Computed values

At the CHGNet 0.3.0 (machine-learned potential) level, C in Fd-3m (+1% biaxial strain in the (001) plane) shows a softest optical mode frequency at q = 0 (negative if unstable) of 1006 1/cm.
According to DFT (r2SCAN), wurtzite AlN (-1.6% uniaxial strain along [0001]) has a softest optical mode frequency at q = 0 (negative if unstable) of 255.0 1/cm.
At the DFT (PBEsol) level, tetragonal BaZrO₃ in I4/mcm shows a softest optical mode frequency at q = 0 (negative if unstable) of 19.53 1/cm.
According to MACE-MPA-0 (machine-learned potential), monoclinic InGaAlAs₃ in Cm has a softest optical mode frequency at q = 0 (negative if unstable) of 47.03 1/cm.
According to PET-OMat-S (machine-learned potential), cubic ScAuCdAl in F-43m has a softest optical mode frequency at q = 0 (negative if unstable) of 97.71 1/cm.
At the DFT (PBE) level, a 2D sheet of ZrTe₂ (+0.5% uniaxial strain along a shortest lattice vector) shows a softest optical mode frequency at q = 0 (negative if unstable) of 95.13 1/cm.
At the SevenNet-0 (machine-learned potential) level, tetragonal Ni₄MnGe₃ in I4/mmm shows a softest optical mode frequency at q = 0 (negative if unstable) of -98.21 1/cm.
According to MACE-MPA-0+D3(BJ) (machine-learned potential), tetragonal ordered Cs₀.₅Rb₀.₅PbBr₃ in P4/mmm has a softest optical mode frequency at q = 0 (negative if unstable) of -27.06 1/cm.
According to DFT (PBEsol), SiGeO4 in Cmmm has a softest optical mode frequency at q = 0 (negative if unstable) of 181.6 1/cm, a mean clamped-ion dielectric constant of 3.886 and a static refractive index n(0) averaged over directions of 1.971.
At the DFT (PBE) level, kotulskite (PdTe) shows a softest optical mode frequency at q = 0 (negative if unstable) of 79.16 1/cm.
According to DFT (PBE), trigonal LiGaS₂ in P3m1 has a softest optical mode frequency at q = 0 (negative if unstable) of 77.96 1/cm.
At the GFN1-xTB (tight binding) level, wurtzite GaP in P63mc (+1% biaxial strain in the (10-10) plane) shows a softest optical mode frequency at q = 0 (negative if unstable) of 73.05 1/cm.
At the DFT (PBE) level, orthorhombic BiSbO₄ in Cmmm (+2.4% uniaxial strain along [001]) shows a softest optical mode frequency at q = 0 (negative if unstable) of 78.03 1/cm and a mean clamped-ion dielectric constant of 6.606.
At the DFT (PBEsol) level, hexagonal InAlO₃ in P6₃/mmc shows a softest optical mode frequency at q = 0 (negative if unstable) of 91.03 1/cm.
At the PET-OMat-S (machine-learned potential) level, D022 NbAl3 in I4/mmm shows a softest optical mode frequency at q = 0 (negative if unstable) of 175.5 1/cm.
According to DFT (r2SCAN), tetragonal VTaC₂ in P4/mmm has a softest optical mode frequency at q = 0 (negative if unstable) of 202.6 1/cm.